{"compound": "N dangling bond (backed by three Ga) with S in place of the N near the interface of Al2O3 on Al0.25Ga0.75N(0001)", "system": "1.2 Å from the Al2O3/N-face Al0.25Ga0.75N(000-1) interface (interface 2), on the Al0.25Ga0.75N side", "method": "HSE06", "remark": "one site in one model; shallow levels aren't counted", "stable charge across the gap of Al0.25Ga0.75N [e]": 0.00}